Compound	Symmetry	Method	Result
Ba2Th3Sn3C	P63/mcm	r²SCAN	cell volume per atom 31 Å³ per atom
ScCuSrS3	Cmcm	r²SCAN	r2SCAN-calculated ε_inf 6.80